First-principles data

Formula & Space group & Case & Method & Work function [eV] \\
\hline
CaCdSn & P-62m & (0001) surface, ending in Ca3Sn over Cd3Sn2 & DFT (r2SCAN) & 2.91 \\
MgAu2 & Cmcm & (010) surface, ending in half a plane of Au over Au & DFT (r2SCAN) & 4.52 \\
Ta$_4$Zn$_3$ & P6/mmm, #191 & (10$\bar{1}$0) surface, Ta$_2$Zn-terminated, with Ta beneath & DFT (r2SCAN) & 4.31 \\
MgAu$_2$Ga & P6$_3$/mmc, #194 & (10$\bar{1}$0) surface, MgAu$_2$-terminated, with MgAu$_2$ beneath & DFT (r2SCAN) & 4.19 \\
Cr4GeTe8 & F-43m & (111) surface, ending in Cr over 3 Te & r2SCAN+rVV10 & 4.58 \\
Ag3Zn5 & Cmmm & (110) surface, ending in Ag over Zn & DFT (r2SCAN) & 4.29 \\
Sr$_5$BiNi$_2$O$_{10}$ & I4/mmm, #139 & (001) surface, O-terminated, with O and 2 Sr beneath & DFT (r2SCAN) & 3.47 \\
SrMg$_2$PtAu & I4mm, #107 & (001) surface, Sr-terminated, with Pt beneath & DFT (r2SCAN) & 2.45 \\
Sn$_4$Se$_3$S$_2$ & C2/m, #12 & (20$\bar{1}$) surface, S-terminated, with Sn beneath & r2SCAN+rVV10 & 4.94 \\
A15 vanadium-gallium & Pm$\bar{3}$n, #223 & (110) surface, terminated by a half-occupied layer of V, with V beneath & DFT (r2SCAN) & 3.98 \\
MgAgAu4 & C2/m & (110) surface, ending in half a plane of Au over Au and Mg & DFT (r2SCAN) & 4.56 \\
La$_2$AgP$_2$O & C2/m, #12 & (20$\bar{1}$) surface, La-terminated, with P beneath & DFT (r2SCAN) & 4.21 \\
DyCr$_4$Al$_8$ & I4/mmm, #139 & (100) surface, Al-terminated, with Al and 4 Cr beneath & DFT (r2SCAN) & 4.57 \\
sulvanite-type copper tantalum telluride & - & (111) surface, Ta-terminated, with Te beneath & r2SCAN+rVV10 & 4.16 \\
Mn3Co4Al & I4/mmm & (101) surface, ending in half a plane of Co over Al & DFT (r2SCAN) & 4.52 \\
V$_2$CuAl & P2$_1$/m, #11 & (100) surface, VAl-terminated, with VCu beneath & DFT (r2SCAN) & 4.64 \\
SrMg$_2$Ir & Cmcm, #63 & (100) surface, SrMg$_2$Ir-terminated, with SrMg$_2$Ir beneath & DFT (r2SCAN) & 3.19 \\
Al$_4$Sb$_3$As & P$\bar{4}$3m, #215 & (210) surface, terminated by a half-occupied layer of Al, with Al and SbAs beneath & r2SCAN+rVV10 & 4.45 \\
SmRhIn & P-62m & (11-21) surface, ending in 2 Rh over 2 Sm & DFT (r2SCAN) & 3.54 \\
NiPt$_8$ & I4/mmm, #139 & (301) surface, NiPt$_8$-terminated, with NiPt$_8$ beneath & DFT (r2SCAN) & 5.54 \\
BaGe$_7$P$_{12}$ & R$\bar{3}$, #148 & (02$\bar{2}$1) surface, terminated by a half-occupied layer of Ge, with P beneath & DFT (r2SCAN) & 5.00 \\
ZrRh & Cmcm, #63 & (021) surface, ZrRh-terminated, with Zr beneath & DFT (r2SCAN) & 3.58 \\
Zr$_2$Ga$_3$ & Fdd2, #43 & (111) surface, Zr-terminated, with Ga beneath & DFT (r2SCAN) & 3.71 \\
E-Mg$_3$Cr$_2$Al$_{18}$ & - & (111) surface, terminated by 3 Al, with 3 Al and 6 Al beneath & DFT (r2SCAN) & 4.41 \\
platinum(II) sulfide (PtS) & P4$_2$/m, #84 & (001) surface, terminated by a half-occupied layer of Pt, with 2 S beneath & DFT (r2SCAN) & 5.82 \\
Heusler Co$_2$MnSb & - & (100) surface, MnSb-terminated, with 2 Co beneath & DFT (r2SCAN) & 3.99 \\
Mo$_2$GaC MAX phase & P6$_3$/mmc, #194 & (0001) surface, Mo-terminated, with C beneath & DFT (r2SCAN) & 4.65 \\
HfPtAl & P$\bar{6}$2m, #189 & (0001) surface, Pt$_2$Al$_3$-terminated, with Hf$_3$Pt beneath & DFT (r2SCAN) & 4.83 \\
Mg$_5$Pd$_6$Si & Cmmm, #65 & (021) surface, Pd-terminated, with Mg beneath & DFT (r2SCAN) & 4.07 \\
CoV$_2$S$_4$ & C2/m, #12 & (20$\bar{1}$) surface, S-terminated, with VS beneath & DFT (r2SCAN) & 5.25 \\
CuPt-ordered In$_2$SbAs & - & (0001) surface, In-terminated, with As beneath & r2SCAN+rVV10 & 3.30 \\
B4 Co4 Tb1 (100) & P4_2/nmc, No. 137 & terminated by B over a half-occupied layer of Co and TbCo2B2 & DFT (r2SCAN) & 4.44 \\